Calculated properties

Calculations on the Al_Zr–N_O complex in monoclinic zirconia (No. 14) (charge +1, spin 1/2, on the O site with 3 Zr at a mean 2.09 Å, about C1 symmetry, nucleus: Zr with 7 O at 2.01 to 2.36 Å, 3.28 Å from the atom with the most spin) with DD-PBE0 on HSE06 geometries (remark: this charge is never the stable one) yield a CQ(⁹¹Zr) of 34.7 MHz and an integrated spin magnetization in the atom's Voronoi volume of 0.009 electrons.